Calculated properties

Sc2Pt9Ga in P4/mmm by BEEF-vdW → mean density of states in a window of roughly ±0.4 eV centred on EF 0.660 states/eV per atom
Al2AgNi in Imm2 by MS-PBEl → volume 14.4 A^3/atom
ZrAl2CaO6 in R32 by r2SCAN → harmonic mean of the directional hole effective masses 1.012 m0
wurtzite-stannite Cu2MgSiSe4, (010) in-plane biaxial strain of +3% by r2SCAN → E(ε) − E(0) 13.24 meV atom⁻¹, half-trace of the in-plane stress tensor (compression negative) 3.265 GPa
ScInTe2 in R-3m by MACE-MPA-0 (machine-learned potential) → volume 31.2 A^3/atom
Bi2Te3 in P21/m by PBEsol (remark: doubtful: two programs disagree under PBEsol) → index of refraction at 589 nm 5.909 [lab value: Bi2Te3 (R-3m): refractive index = 9.2]
InAuNi2 in Pm-3m by PBEsol → volume 14.2 A^3/atom
Y2Hg2In in P4/mbm, -1.5% biaxial strain in the (100) plane by MS-B86bl → mean density of states in a window of roughly ±0.2 eV centred on EF 0.609 states/eV per atom